WPtO4 (Cmmm) by GGA-PBEsol -> mean atomic volume 11.3 Å3/atom
MoNbS3Se (P3m1), pressurized to 3 GPa by optB88-vdW -> mean atomic volume 18.7 Å3/atom
TiNbCl6 (Fm-3m) by SevenNet-0 (machine-learned potential) -> v_L (polycrystal) 4.839 km s⁻¹, polycrystalline shear wave velocity 2.756 km s⁻¹, Debye temperature from elastic wave velocities 297.5 K
Fe-Pt-Ni compound FePtNi2 (Pmma), uniaxial strain ε = -1.2% along [100] by GGA-PBEsol -> distance from Fe to its farthest first-shell neighbor 2.767 Å, strain averaged over the two transverse directions 0.361 %
palladium nickel germanide (PdNiGe2) (P21/c), biaxial ε_∥ = +3%, (001) plane by GGA-PBEsol -> density of states N(E) averaged over approximately E_F ± 0.4 eV 0.364 states/eV per atom
FePt2Ni (P4/mmm) by LAK (remark: doubtful: it includes the strain energy of another functional's geometry) -> formation energy -0.36 eV/atom
ordered Cd0.5Zn0.5S0.5Se0.5 (Pmm2), uniaxial strain ε = +1.6% along [001] by Stillinger-Weber (force field) -> E(ε) − E(0) 1.405 meV atom⁻¹, axial stress under uniaxial loading (tensile positive) 1.196 GPa
HfW2S3Se3, sheet by GGA-PBEsol (remark: doubtful) -> ionization potential 5.66 eV
GaBNP (P-6m2) by RPBE+D3 -> calculated band-gap energy 0.38 eV
bismuth selenide (Bi2Se3) (Pnma), -4.5% biaxial strain in (010), no Poisson relaxation by DFT-LDA (remark: doubtful) -> orientationally averaged effective hole mass (harmonic average) 0.640 m₀ [experimental value: unstrained Bi2Se3 (R-3m): hole mass 0.125 m_e]
Ta-Mo compound TaMo (Cmmm), biaxial ε_∥ = +0.8%, (001) plane by EAM (force field) -> E(ε) − E(0) 2.407 meV atom⁻¹, half-trace of the in-plane stress tensor (compression negative) 2.854 GPa
ordered KTa0.5Nb0.5O3 (Pm), biaxial ε_∥ = -4.5%, (001) plane by GGA-PBE -> orientationally averaged effective hole mass (harmonic average) 1.570 m₀
ordered AlSe0.5S0.5 (R3m), biaxial ε_∥ = +2.4%, (0001) plane by PET-OMAD-S+D3(BJ) (machine-learned potential) -> E(ε) − E(0) 8.776 meV atom⁻¹, half-trace of the in-plane stress tensor (compression negative) 2.604 GPa
ordered Ta0.75Nb0.25W0.25Mo0.75 (Cmm2), biaxial ε_∥ = -0.5%, (001) plane by PET-OMAD-S (machine-learned potential) -> mean atomic volume 16.3 Å3/atom
sodium iodide (NaI) (Fm-3m), +1% biaxial strain in (111), no Poisson relaxation by GGA-PBEsol -> electron effective mass m* 0.26 m₀
ScBi2FeO6 (R3), +2% biaxial strain in the (0001) plane by LAK -> largest single-site spin moment (m_max) 4.129 Bohr magnetons
Na2BiAsSnS6 (P3) by DFT-LDA -> orientationally averaged effective hole mass (harmonic average) 0.873 m₀
magnesium zinc oxide (Mg3Zn4O7) (Cm), Cm configuration, 48% heteroatomic pairs by r²SCAN -> mean atomic volume 11.8 Å3/atom
Cd2SeTe (P3m1) by r²SCAN (remark: doubtful: it includes the strain energy of another functional's geometry) -> formation energy -0.63 eV/atom
β-tridymite SiO2 (P63/mmc), uniaxial strain ε = -0.8% along [0001] by non-SCC DFTB (tight binding) -> lowest zone-centre optic mode frequency (negative when imaginary) -113.9 cm⁻¹
BiRuO3 (R3m) by MACE-MPA-0 (machine-learned potential) -> elastic constant C44 45.19 GPa
Mn-Co compound MnCo7 (P4/mmm) by GGA-PBEsol -> mean atomic volume 10.3 Å3/atom
SnW3S4Se4 (Pmm2) by vdW-DF-cx -> density of states N(E) averaged over approximately E_F ± 0.4 eV 0.228 states/eV per atom
Mn-Fe-Ni compound Mn2Fe5Ni (Amm2) by PET-OMat-S (machine-learned potential) -> mean atomic volume 11.3 Å3/atom